{"formula": "Ca3Au", "sg": "Pnma, no. 62", "case": "r2SCAN structure, axes c < a < b", "xc": "PBEsol + Boltzmann transport with a constant mean free path", "remark": "the same calculation in r2SCAN missed its lab check; a component's sign depends on the scattering that is assumed", "ordinary low-field Hall coefficient R_H for B ∥ a at 295 K (negative for electrons) [×10⁻¹⁰ m³/C]": 3.35, "ordinary Hall coefficient R_0 at 295 K in a weak field parallel to b (negative for electron-like carriers) [×10⁻¹⁰ m³/C]": 0.212, "initial slope dρ_H/dB of the ordinary Hall resistivity at 295 K for B ∥ c (negative if electron-like) [×10⁻¹⁰ m³/C]": 0.887, "ordinary Hall coefficient R_0 in the weak-field limit at 295 K, averaged over directions (negative for electron-like carriers) [×10⁻¹⁰ m³/C]": 1.48}
{"formula": "Ir2ZnB2", "sg": "I4/mmm, no. 139", "case": "r2SCAN structure", "xc": "PBEsol + Boltzmann transport with a constant relaxation time", "remark": "the same calculation in r2SCAN missed its lab check on Hall coefficients for a constant mean free path; so anisotropic that a polycrystal's value can lie far from the mean", "ordinary low-field Hall coefficient R_H for B ∥ a at 295 K (negative for electrons) [×10⁻¹⁰ m³/C]": 28.8, "initial slope dρ_H/dB of the ordinary Hall resistivity at 295 K for B ∥ c (negative if electron-like) [×10⁻¹⁰ m³/C]": -0.240, "ordinary Hall coefficient R_0 in the weak-field limit at 295 K, averaged over directions (negative for electron-like carriers) [×10⁻¹⁰ m³/C]": 19.1}
{"formula": "Lu3Os", "sg": "Pnma", "case": "r2SCAN structure, axes c < a < b", "xc": "r2SCAN + Boltzmann transport with a constant mean free path", "remark": "this method missed its lab check", "ordinary low-field Hall coefficient R_H for B ∥ a at 295 K (negative for electrons) [×10⁻¹⁰ m³/C]": -5.16, "ordinary Hall coefficient R_0 at 295 K in a weak field parallel to b (negative for electron-like carriers) [×10⁻¹⁰ m³/C]": -13.3, "initial slope dρ_H/dB of the ordinary Hall resistivity at 295 K for B ∥ c (negative if electron-like) [×10⁻¹⁰ m³/C]": -3.57, "ordinary Hall coefficient R_0 in the weak-field limit at 295 K, averaged over directions (negative for electron-like carriers) [×10⁻¹⁰ m³/C]": -7.35}
{"formula": "skutterudite LaPt4Ge12", "case": "r2SCAN structure", "xc": "r2SCAN + Boltzmann transport with a constant mean free path", "remark": "this method missed its lab check", "ordinary low-field Hall coefficient R_H at 295 K (negative for electrons) [×10⁻¹⁰ m³/C]": 2.87}
{"formula": "La3Ru8B6", "sg": "Fmmm, no. 69", "case": "r2SCAN structure, axes a < b < c", "xc": "r2SCAN+SOC + Boltzmann transport with a constant mean free path", "remark": "the same calculation in r2SCAN missed its lab check; a component's sign depends on the scattering that is assumed", "ordinary low-field Hall coefficient R_H for B ∥ a at 295 K (negative for electrons) [×10⁻¹⁰ m³/C]": -0.815, "ordinary Hall coefficient R_0 at 295 K in a weak field parallel to b (negative for electron-like carriers) [×10⁻¹⁰ m³/C]": 2.04, "initial slope dρ_H/dB of the ordinary Hall resistivity at 295 K for B ∥ c (negative if electron-like) [×10⁻¹⁰ m³/C]": -0.844, "ordinary Hall coefficient R_0 in the weak-field limit at 295 K, averaged over directions (negative for electron-like carriers) [×10⁻¹⁰ m³/C]": 0.128}
{"formula": "NaPd3H2", "sg": "Cmmm, no. 65", "case": "r2SCAN structure, axes c < a < b", "xc": "PBEsol + Boltzmann transport with a constant relaxation time", "remark": "the same calculation in r2SCAN missed its lab check on Hall coefficients for a constant mean free path; the mean Hall coefficient's sign depends on the scattering that is assumed; so anisotropic that a polycrystal's value can lie far from the mean", "ordinary low-field Hall coefficient R_H for B ∥ a at 295 K (negative for electrons) [×10⁻¹⁰ m³/C]": -2.28, "ordinary Hall coefficient R_0 at 295 K in a weak field parallel to b (negative for electron-like carriers) [×10⁻¹⁰ m³/C]": -2.29, "initial slope dρ_H/dB of the ordinary Hall resistivity at 295 K for B ∥ c (negative if electron-like) [×10⁻¹⁰ m³/C]": -0.382, "ordinary Hall coefficient R_0 in the weak-field limit at 295 K, averaged over directions (negative for electron-like carriers) [×10⁻¹⁰ m³/C]": -1.65}
{"formula": "ZrRu3C", "sg": "Pm-3m", "case": "r2SCAN structure", "xc": "HSE06 + Boltzmann transport with a constant mean free path", "remark": "the same calculation in r2SCAN missed its lab check; the mean Hall coefficient's sign depends on the scattering that is assumed", "ordinary low-field Hall coefficient R_H at 295 K (negative for electrons) [×10⁻¹⁰ m³/C]": -0.286}
{"formula": "CsHg", "sg": "P-1, no. 2", "case": "r2SCAN structure, axes a < b < c", "xc": "LAK + Boltzmann transport with a constant relaxation time", "remark": "the same calculation in r2SCAN missed its lab check on Hall coefficients for a constant mean free path; the mean Hall coefficient's sign depends on the scattering that is assumed", "ordinary Hall coefficient R_0 in the weak-field limit at 295 K, averaged over directions (negative for electron-like carriers) [×10⁻¹⁰ m³/C]": -0.934}
{"formula": "LaRu2Si2", "sg": "I4/mmm, no. 139", "case": "r2SCAN structure", "xc": "LAK + Boltzmann transport with a constant relaxation time", "remark": "the same calculation in r2SCAN missed its lab check on Hall coefficients for a constant mean free path; so anisotropic that a polycrystal's value can lie far from the mean", "ordinary low-field Hall coefficient R_H for B ∥ a at 295 K (negative for electrons) [×10⁻¹⁰ m³/C]": 3.84, "initial slope dρ_H/dB of the ordinary Hall resistivity at 295 K for B ∥ c (negative if electron-like) [×10⁻¹⁰ m³/C]": 4.61, "ordinary Hall coefficient R_0 in the weak-field limit at 295 K, averaged over directions (negative for electron-like carriers) [×10⁻¹⁰ m³/C]": 4.09}
{"formula": "AuCu3-type ScPd3", "case": "r2SCAN structure", "xc": "r2SCAN+SOC + Boltzmann transport with a constant relaxation time", "remark": "the same calculation in r2SCAN missed its lab check on Hall coefficients for a constant mean free path", "ordinary low-field Hall coefficient R_H at 295 K (negative for electrons) [×10⁻¹⁰ m³/C]": 1.46}
{"formula": "L12 Pt3Ag", "case": "r2SCAN structure", "xc": "HSE06 + Boltzmann transport with a constant mean free path", "remark": "the same calculation in r2SCAN missed its lab check", "ordinary low-field Hall coefficient R_H at 295 K (negative for electrons) [×10⁻¹⁰ m³/C]": -1.13}
{"formula": "Zr3Ga5", "sg": "Cmcm, no. 63", "case": "r2SCAN structure, axes b < a < c", "xc": "r2SCAN + Boltzmann transport with a constant relaxation time", "remark": "this method missed its lab check on Hall coefficients for a constant mean free path", "ordinary low-field Hall coefficient R_H for B ∥ a at 295 K (negative for electrons) [×10⁻¹⁰ m³/C]": 6.69, "ordinary Hall coefficient R_0 at 295 K in a weak field parallel to b (negative for electron-like carriers) [×10⁻¹⁰ m³/C]": 4.26, "initial slope dρ_H/dB of the ordinary Hall resistivity at 295 K for B ∥ c (negative if electron-like) [×10⁻¹⁰ m³/C]": 4.18, "ordinary Hall coefficient R_0 in the weak-field limit at 295 K, averaged over directions (negative for electron-like carriers) [×10⁻¹⁰ m³/C]": 5.04}
{"formula": "Lu2Pd2In", "sg": "P4/mbm", "case": "r2SCAN structure", "xc": "LAK + Boltzmann transport with a constant mean free path", "remark": "the same calculation in r2SCAN missed its lab check", "ordinary low-field Hall coefficient R_H for B ∥ a at 295 K (negative for electrons) [×10⁻¹⁰ m³/C]": -1.87, "initial slope dρ_H/dB of the ordinary Hall resistivity at 295 K for B ∥ c (negative if electron-like) [×10⁻¹⁰ m³/C]": -5.37, "ordinary Hall coefficient R_0 in the weak-field limit at 295 K, averaged over directions (negative for electron-like carriers) [×10⁻¹⁰ m³/C]": -3.04}
{"formula": "LaRhZn", "sg": "Pnma, no. 62", "case": "r2SCAN structure, axes b < a < c", "xc": "r2SCAN + Boltzmann transport with a constant relaxation time", "remark": "this method missed its lab check on Hall coefficients for a constant mean free path; a component's sign depends on the scattering that is assumed; so anisotropic that a polycrystal's value can lie far from the mean", "ordinary low-field Hall coefficient R_H for B ∥ a at 295 K (negative for electrons) [×10⁻¹⁰ m³/C]": -7.15, "ordinary Hall coefficient R_0 at 295 K in a weak field parallel to b (negative for electron-like carriers) [×10⁻¹⁰ m³/C]": -3.49, "initial slope dρ_H/dB of the ordinary Hall resistivity at 295 K for B ∥ c (negative if electron-like) [×10⁻¹⁰ m³/C]": 0.247, "ordinary Hall coefficient R_0 in the weak-field limit at 295 K, averaged over directions (negative for electron-like carriers) [×10⁻¹⁰ m³/C]": -3.47}
{"formula": "ScAg4", "sg": "I4/m, no. 87", "case": "r2SCAN structure", "xc": "r2SCAN+SOC + Boltzmann transport with a constant mean free path", "remark": "the same calculation in r2SCAN missed its lab check; a component's sign depends on the scattering that is assumed", "ordinary low-field Hall coefficient R_H for B ∥ a at 295 K (negative for electrons) [×10⁻¹⁰ m³/C]": 3.39, "initial slope dρ_H/dB of the ordinary Hall resistivity at 295 K for B ∥ c (negative if electron-like) [×10⁻¹⁰ m³/C]": 1.27, "ordinary Hall coefficient R_0 in the weak-field limit at 295 K, averaged over directions (negative for electron-like carriers) [×10⁻¹⁰ m³/C]": 2.69}
{"formula": "CaGaGe", "sg": "P6_3/mmc, no. 194", "case": "r2SCAN structure", "xc": "HSE06 + Boltzmann transport with a constant mean free path", "remark": "the same calculation in r2SCAN missed its lab check; the mean Hall coefficient's sign depends on the scattering that is assumed; so anisotropic that a polycrystal's value can lie far from the mean", "ordinary low-field Hall coefficient R_H for B ∥ a at 295 K (negative for electrons) [×10⁻¹⁰ m³/C]": -18.7, "initial slope dρ_H/dB of the ordinary Hall resistivity at 295 K for B ∥ c (negative if electron-like) [×10⁻¹⁰ m³/C]": 8.34, "ordinary Hall coefficient R_0 in the weak-field limit at 295 K, averaged over directions (negative for electron-like carriers) [×10⁻¹⁰ m³/C]": -9.66}
{"formula": "Li3Pd", "sg": "Fm-3m, no. 225", "case": "r2SCAN structure", "xc": "r2SCAN+SOC + Boltzmann transport with a constant mean free path", "remark": "the same calculation in r2SCAN missed its lab check", "ordinary low-field Hall coefficient R_H at 295 K (negative for electrons) [×10⁻¹⁰ m³/C]": 2.73}
{"formula": "Heusler Ni2ZrGa", "sg": "Fm-3m", "case": "r2SCAN structure", "xc": "PBEsol + Boltzmann transport with a constant relaxation time", "remark": "the same calculation in r2SCAN missed its lab check on Hall coefficients for a constant mean free path; the lattice has imaginary phonons at 295 K in one or more functionals; the mean Hall coefficient's sign depends on the scattering that is assumed", "ordinary low-field Hall coefficient R_H at 295 K (negative for electrons) [×10⁻¹⁰ m³/C]": 0.301}
{"formula": "CuSe2", "sg": "Pa-3, no. 205", "case": "r2SCAN structure", "xc": "r2SCAN + Boltzmann transport with a constant relaxation time", "remark": "this method missed its lab check on Hall coefficients for a constant mean free path", "ordinary low-field Hall coefficient R_H at 295 K (negative for electrons) [×10⁻¹⁰ m³/C]": 3.44}
{"formula": "NbNiP", "sg": "Pnma", "case": "r2SCAN structure, axes b < a < c", "xc": "r2SCAN + Boltzmann transport with a constant relaxation time", "remark": "this method missed its lab check on Hall coefficients for a constant mean free path; the mean Hall coefficient's sign depends on the scattering that is assumed", "ordinary low-field Hall coefficient R_H for B ∥ a at 295 K (negative for electrons) [×10⁻¹⁰ m³/C]": 3.66, "ordinary Hall coefficient R_0 at 295 K in a weak field parallel to b (negative for electron-like carriers) [×10⁻¹⁰ m³/C]": 10.3, "initial slope dρ_H/dB of the ordinary Hall resistivity at 295 K for B ∥ c (negative if electron-like) [×10⁻¹⁰ m³/C]": -32.4, "ordinary Hall coefficient R_0 in the weak-field limit at 295 K, averaged over directions (negative for electron-like carriers) [×10⁻¹⁰ m³/C]": -6.14}
{"formula": "Rb2Hg7", "sg": "P-3m1, no. 164", "case": "r2SCAN structure", "xc": "r2SCAN+SOC + Boltzmann transport with a constant mean free path", "remark": "the same calculation in r2SCAN missed its lab check", "ordinary low-field Hall coefficient R_H for B ∥ a at 295 K (negative for electrons) [×10⁻¹⁰ m³/C]": -4.03, "initial slope dρ_H/dB of the ordinary Hall resistivity at 295 K for B ∥ c (negative if electron-like) [×10⁻¹⁰ m³/C]": 2.39, "ordinary Hall coefficient R_0 in the weak-field limit at 295 K, averaged over directions (negative for electron-like carriers) [×10⁻¹⁰ m³/C]": -1.89}
{"formula": "Pd5GaAs", "sg": "P4/mmm", "case": "r2SCAN structure", "xc": "HSE06 + Boltzmann transport with a constant relaxation time", "remark": "the same calculation in r2SCAN missed its lab check on Hall coefficients for a constant mean free path", "ordinary low-field Hall coefficient R_H for B ∥ a at 295 K (negative for electrons) [×10⁻¹⁰ m³/C]": 6.18, "initial slope dρ_H/dB of the ordinary Hall resistivity at 295 K for B ∥ c (negative if electron-like) [×10⁻¹⁰ m³/C]": 1.35, "ordinary Hall coefficient R_0 in the weak-field limit at 295 K, averaged over directions (negative for electron-like carriers) [×10⁻¹⁰ m³/C]": 4.57}
{"formula": "CaNi2Si2", "sg": "I4/mmm, no. 139", "case": "r2SCAN structure", "xc": "LAK + Boltzmann transport with a constant mean free path", "remark": "the same calculation in r2SCAN missed its lab check", "ordinary low-field Hall coefficient R_H for B ∥ a at 295 K (negative for electrons) [×10⁻¹⁰ m³/C]": 0.211, "initial slope dρ_H/dB of the ordinary Hall resistivity at 295 K for B ∥ c (negative if electron-like) [×10⁻¹⁰ m³/C]": 0.971, "ordinary Hall coefficient R_0 in the weak-field limit at 295 K, averaged over directions (negative for electron-like carriers) [×10⁻¹⁰ m³/C]": 0.464}
{"formula": "L12 Pt3Sn", "sg": "Pm-3m, no. 221", "case": "r2SCAN structure", "xc": "r2SCAN+SOC + Boltzmann transport with a constant relaxation time", "remark": "the same calculation in r2SCAN missed its lab check on Hall coefficients for a constant mean free path; the lattice has imaginary phonons at 295 K in one or more functionals; the mean Hall coefficient's sign depends on the scattering that is assumed", "ordinary low-field Hall coefficient R_H at 295 K (negative for electrons) [×10⁻¹⁰ m³/C]": 3.96}
{"formula": "D0a NbNi3", "case": "r2SCAN structure, axes a < c < b", "xc": "HSE06 + Boltzmann transport with a constant mean free path", "remark": "the same calculation in r2SCAN missed its lab check; a component's sign depends on the scattering that is assumed; so anisotropic that a polycrystal's value can lie far from the mean", "ordinary low-field Hall coefficient R_H for B ∥ a at 295 K (negative for electrons) [×10⁻¹⁰ m³/C]": 2.42, "ordinary Hall coefficient R_0 at 295 K in a weak field parallel to b (negative for electron-like carriers) [×10⁻¹⁰ m³/C]": 3.13, "initial slope dρ_H/dB of the ordinary Hall resistivity at 295 K for B ∥ c (negative if electron-like) [×10⁻¹⁰ m³/C]": -0.031, "ordinary Hall coefficient R_0 in the weak-field limit at 295 K, averaged over directions (negative for electron-like carriers) [×10⁻¹⁰ m³/C]": 1.84}
{"formula": "YCu2Sn2", "sg": "P4/nmm, no. 129", "case": "r2SCAN structure", "xc": "HSE06 + Boltzmann transport with a constant mean free path", "remark": "the same calculation in r2SCAN missed its lab check", "ordinary low-field Hall coefficient R_H for B ∥ a at 295 K (negative for electrons) [×10⁻¹⁰ m³/C]": 1.70, "initial slope dρ_H/dB of the ordinary Hall resistivity at 295 K for B ∥ c (negative if electron-like) [×10⁻¹⁰ m³/C]": 3.03, "ordinary Hall coefficient R_0 in the weak-field limit at 295 K, averaged over directions (negative for electron-like carriers) [×10⁻¹⁰ m³/C]": 2.14}
{"formula": "Ca", "sg": "Im-3m, no. 229", "case": "r2SCAN structure", "xc": "r2SCAN + Boltzmann transport with a constant relaxation time", "remark": "this method missed its lab check on Hall coefficients for a constant mean free path; the lattice has imaginary phonons at 295 K in one or more functionals", "ordinary low-field Hall coefficient R_H at 295 K (negative for electrons) [×10⁻¹⁰ m³/C]": -0.649}
{"formula": "Ba3CrN3", "sg": "P6_3/m, no. 176", "case": "r2SCAN structure", "xc": "r2SCAN + Boltzmann transport with a constant mean free path", "remark": "this method missed its lab check; the structure isn't fully relaxed; a component's sign depends on the scattering that is assumed; so anisotropic that a polycrystal's value can lie far from the mean; numerically unsure, as it hardly conducts in one direction", "ordinary low-field Hall coefficient R_H for B ∥ a at 295 K (negative for electrons) [×10⁻¹⁰ m³/C]": -4.32, "initial slope dρ_H/dB of the ordinary Hall resistivity at 295 K for B ∥ c (negative if electron-like) [×10⁻¹⁰ m³/C]": 500, "ordinary Hall coefficient R_0 in the weak-field limit at 295 K, averaged over directions (negative for electron-like carriers) [×10⁻¹⁰ m³/C]": 164}
{"formula": "TiGeSb", "sg": "P4/nmm, no. 129", "case": "r2SCAN structure", "xc": "PBEsol + Boltzmann transport with a constant mean free path", "remark": "the same calculation in r2SCAN missed its lab check; a component's sign depends on the scattering that is assumed; so anisotropic that a polycrystal's value can lie far from the mean", "ordinary low-field Hall coefficient R_H for B ∥ a at 295 K (negative for electrons) [×10⁻¹⁰ m³/C]": 3.27, "initial slope dρ_H/dB of the ordinary Hall resistivity at 295 K for B ∥ c (negative if electron-like) [×10⁻¹⁰ m³/C]": 3.50, "ordinary Hall coefficient R_0 in the weak-field limit at 295 K, averaged over directions (negative for electron-like carriers) [×10⁻¹⁰ m³/C]": 3.35}
{"formula": "C14 Laves phase ZrRe2", "case": "r2SCAN structure", "xc": "r2SCAN + Boltzmann transport with a constant relaxation time", "remark": "this method missed its lab check on Hall coefficients for a constant mean free path", "ordinary low-field Hall coefficient R_H for B ∥ a at 295 K (negative for electrons) [×10⁻¹⁰ m³/C]": -1.16, "initial slope dρ_H/dB of the ordinary Hall resistivity at 295 K for B ∥ c (negative if electron-like) [×10⁻¹⁰ m³/C]": 3.93, "ordinary Hall coefficient R_0 in the weak-field limit at 295 K, averaged over directions (negative for electron-like carriers) [×10⁻¹⁰ m³/C]": 0.538}
{"formula": "C15 HfNi2", "sg": "Fd-3m, no. 227", "case": "r2SCAN structure", "xc": "r2SCAN+SOC + Boltzmann transport with a constant relaxation time", "remark": "the same calculation in r2SCAN missed its lab check on Hall coefficients for a constant mean free path; the mean Hall coefficient's sign depends on the scattering that is assumed", "ordinary low-field Hall coefficient R_H at 295 K (negative for electrons) [×10⁻¹⁰ m³/C]": 3.40}
{"formula": "Pd3Be", "sg": "Cmcm, no. 63", "case": "r2SCAN structure, axes a < c < b", "xc": "HSE06 + Boltzmann transport with a constant mean free path", "remark": "the same calculation in r2SCAN missed its lab check", "ordinary low-field Hall coefficient R_H for B ∥ a at 295 K (negative for electrons) [×10⁻¹⁰ m³/C]": -1.95, "ordinary Hall coefficient R_0 at 295 K in a weak field parallel to b (negative for electron-like carriers) [×10⁻¹⁰ m³/C]": -1.80, "initial slope dρ_H/dB of the ordinary Hall resistivity at 295 K for B ∥ c (negative if electron-like) [×10⁻¹⁰ m³/C]": -1.34, "ordinary Hall coefficient R_0 in the weak-field limit at 295 K, averaged over directions (negative for electron-like carriers) [×10⁻¹⁰ m³/C]": -1.70}